Calculated properties

F$_2$HTl (space group R-3m, No. 166); DFT-PBEsol (remark: without LO-TO splitting); top zone-centre optical mode: 1448 cm^-1
Al$_2$H$_2$Sr (space group P-3m1, No. 164), on the lattice of SrGa2H2; DFT-PBEsol; density of states N(E) averaged over approximately E$_F$ ± 0.2 eV: 0.075 states/eV per atom
yttrium oxyselenide (Y$_2$O$_2$Se) (space group P-3m1, No. 164), +2.4% biaxial strain in the (0001) plane; LDA (VWN); calculated band gap: 2.14 eV
Y2S2Te (space group P-3m1); DFT-r2SCAN; heat of formation: -2.17 eV atom⁻¹